DFT results

| formula | system | functional | remark | stable charge state at the VBM of In<sub>0.5</sub>Ga<sub>0.5</sub>As [e] | stable charge state for the Fermi level at the In<sub>0.5</sub>Ga<sub>0.5</sub>As conduction band minimum [e] |
|---|---|---|---|---|---|
| gallium on the arsenic site near the interface of Al<sub>2</sub>O<sub>3</sub> on cation-terminated In<sub>0.5</sub>Ga<sub>0.5</sub>As(001) | cation-terminated In<sub>0.5</sub>Ga<sub>0.5</sub>As(001)/Al<sub>2</sub>O<sub>3</sub>, lower face, interface 2, 0.7 Å inside the In<sub>0.5</sub>Ga<sub>0.5</sub>As, 2 Ga + 2 In site coordination | HSE06 | one site in one model; shallow levels aren't counted; includes a wider rearrangement of the stack; the defect moves or rebonds away from this site | 2 | 0.00 |